Simulation summary

crystal  system  method  remark  ω_harm [cm^-1]
otherwise H-terminated Si(110)  gain peak (mostly the Si-H stretch of SiH bonded to three Si; the lower in wavenumber of 2 such) in the infrared difference spectrum (after less before, reacting groups only, field normal to the surface, 20 cm-1 line width) of the step BH3(g) → BH2* + H* (at two bonded surface atoms (bare Si and bare Si)), 1.3 nm² cell  r2SCAN+rVV10  the product may have lower forms  2158